Simulation summary

[DFT (PBEsol)] ordered HgSe0.5Te0.5 in R3m, rhombohedral: lattice parameter a = 4.476 Å, c-axis lattice parameter = 21.98 Å